DFT results

HSE06 predicts that TiGeO4 (space group I41md) has a mean atomic volume of 9.8 A^3/atom. r2SCAN predicts that Pt4Si (space group I41/amd) has a mean atomic volume of 15.4 A^3/atom.